[r²SCAN+U] BaFe4Sb2O12 (I4/m): conduction-band density-of-states effective mass = 9.9 m0, N_c at 300 K = 7.8e+20 per cm³, CB1–CB2 separation within the CBM spin channel = 0.03 eV, hole effective mass = 5.6 m0, m*_DOS,h = 5.0 m0, valence-band effective DOS at 300 K = 2.8e+20 per cm³
[r2SCAN meta-GGA] BeCN2 (I-4m2): conduction-band density-of-states effective mass = 1.7 m0, N_c at 300 K = 5.3e+19 per cm³, energy of the next conduction band above the lowest one = 1.94 eV, hole effective mass = 0.82 m0, m*_DOS,h = 2.7 m0, valence-band effective DOS at 300 K = 1.1e+20 per cm³
[r²SCAN+rVV10] MoSeS (P-3m1): conduction-band density-of-states effective mass = 2.6 m0, N_c at 300 K = 1.1e+20 per cm³, energy of the next conduction band above the lowest one = 0.02 eV, hole effective mass = 1.1 m0, m*_DOS,h = 1.1 m0, valence-band effective DOS at 300 K = 2.8e+19 per cm³
[r2SCAN meta-GGA] Ca6Mg5Al2Si11O36 (P1): conduction-band density-of-states effective mass = 0.46 m0, N_c at 300 K = 7.9e+18 per cm³, energy of the next conduction band above the lowest one = 0.59 eV, hole effective mass = 30 m0, m*_DOS,h = 12 m0, valence-band effective DOS at 300 K = 1.1e+21 per cm³
[r2SCAN meta-GGA] CaCu3Ga2Sb2O12 (Pn-3): conduction-band density-of-states effective mass = 13 m0, N_c at 300 K = 1.2e+21 per cm³, CB1–CB2 separation within the CBM spin channel = 0.00 eV, energy offset to the CBM of the other spin channel = 0.28 eV, hole effective mass = 16 m0, m*_DOS,h = 18 m0
[r²SCAN+rVV10] Cs2TeS3 (P21/c): conduction-band density-of-states effective mass = 4.4 m0, N_c at 300 K = 2.3e+20 per cm³, energy of the next conduction band above the lowest one = 0.00 eV, hole effective mass = 6.7 m0, m*_DOS,h = 4.9 m0, valence-band effective DOS at 300 K = 2.7e+20 per cm³
[r²SCAN+rVV10] GeSb4S7 (P-3m1): conduction-band density-of-states effective mass = 0.41 m0, N_c at 300 K = 6.5e+18 per cm³, energy of the next conduction band above the lowest one = 0.04 eV, hole effective mass = 0.55 m0, m*_DOS,h = 0.92 m0, valence-band effective DOS at 300 K = 2.2e+19 per cm³
[r2SCAN meta-GGA] KSrIrH6 (F-43m): conduction-band density-of-states effective mass = 1.3 m0, N_c at 300 K = 3.6e+19 per cm³, energy of the next conduction band above the lowest one = 2.19 eV, valence-band separation E_v1 − E_v2 = 0.00 eV